CuGe12Si16P3 (P1) by HSE06 hybrid DFT => valence band complexity factor Nv*K* from HSE06 2.9, smallest principal hole effective mass (HSE06) 0.17 m0, HSE06 hole effective mass along the heaviest direction 3.66 m0, smallest HSE06-calculated vertical energy distance from the hole band to the next band near the VB edge 0.05 eV, assured hole Fermi surface complexity factor (HSE06) 2.9, assured DOS mass md* for holes from HSE06 0.75 m0